Computed values

crystal, symmetry, theory, formation energy referenced to the Pm phases of SiGe and SiSn [meV/atom]
ordered Si0.5Sn0.125Ge0.375, Pm, PET-OMAD-S (machine-learned potential), 14.11